- film of W on InGaP2(001): r2SCAN with HSE06 band edges (remark: this method failed a lab check: a barrier's change between two contacts on one III–V crystal; this method failed a lab check: a barrier's change between two nitrides or other such compounds on Si or Ge) n-type Schottky barrier 0.812 eV, p-type Schottky barrier 0.922 eV
- Cu(111) (Fm-3m)/InF3(0001) (R-3c): r2SCAN+rVV10 with HSE06 band edges (remark: this method failed a lab check: a barrier's change between two metals on one substrate) n-type Schottky barrier 1.32 eV, p-type Schottky barrier 5.12 eV
- Fm-3m Ag(110) on C2/m Ga2O3(100): r2SCAN+rVV10 with HSE06 band edges (remark: this method failed a lab check: a barrier's change between two metals on one substrate) n-type Schottky barrier 0.234 eV, p-type Schottky barrier 3.93 eV
- LaSe(100) (Fm-3m)/Si3N4(10-10) (P6_3/m): r2SCAN+rVV10 with HSE06 band edges (remark: this method failed a lab check: a barrier's change between two metals on one substrate) n-type Schottky barrier 3.07 eV, p-type Schottky barrier 2.72 eV
- Ta4AlC3(0001) (P6_3/mmc)/Sm2O2Te(102) (I4/mmm): r2SCAN+rVV10 with HSE06 band edges (remark: this method failed a lab check: a barrier's change between two metals on one substrate; 4f levels left out) n-type Schottky barrier 0.436 eV, p-type Schottky barrier 1.59 eV
- P63/mmc Ti2GaC(0001) on F-43m BN(100), fit 2: r2SCAN+rVV10 with HSE06 band edges (remark: this method failed a lab check: a barrier's change between two metals on one substrate) n-type Schottky barrier 2.42 eV, p-type Schottky barrier 3.37 eV
- VB2(10-11) (P6/mmm)/InGaP2(100) (P-4m2) [zincblende (110)]: r2SCAN+rVV10 with HSE06 band edges (remark: this method failed a lab check: a barrier's change between two metals on one substrate) n-type Schottky barrier 0.579 eV, p-type Schottky barrier 1.20 eV
- 1L WSe2/Zr(0001): r2SCAN+rVV10 with HSE06 band edges (remark: this method failed a lab check: a barrier's change between two contacts, against spectra) n-type Schottky barrier 0.594 eV, p-type Schottky barrier 1.16 eV
- Lu(0001) (P6_3/mmc)/Ac2O3(0001) (P-3m1): r2SCAN+rVV10 with HSE06 band edges (remark: this method failed a lab check: a barrier's change between two metals on one substrate) n-type Schottky barrier 0.359 eV, p-type Schottky barrier 4.52 eV
- TiSi2(010) (Cmcm)/RuIn3(001) (P4_2/mnm): r2SCAN+rVV10 with HSE06 band edges (remark: this method failed a lab check: a barrier's change between two metals on one substrate) n-type Schottky barrier 0.158 eV, p-type Schottky barrier 0.402 eV
- Im-3m Fe(100) on Pnma CaZrO3(010): r2SCAN+rVV10 with HSE06 band edges (remark: this method failed a lab check: a barrier's change between two metals on one substrate) n-type Schottky barrier 1.70 eV, p-type Schottky barrier 3.93 eV
- Al(100) (Fm-3m)/BaAu2P4(111) (Fddd), fit 3: r2SCAN+rVV10 with HSE06 band edges (remark: this method failed a lab check: a barrier's change between two metals on one substrate) n-type Schottky barrier 0.347 eV, p-type Schottky barrier 0.420 eV